Task: estimate the DFT (r2SCAN) result for argon diffusing interstitially in rhodium silicide (No. 62) (kick-out ground state Ar_Si, highest-energy saddle point along [010], nearest neighbours of Ar: 2 Rh, 3 Si, Si host atoms displaced from lattice positions).
Answer: vibrational energy ħω of Ar in the fixed host (lower of two modes across the path) 27 meV and vibrational energy ħω of Ar in the fixed host (higher of two modes across the path) 51 meV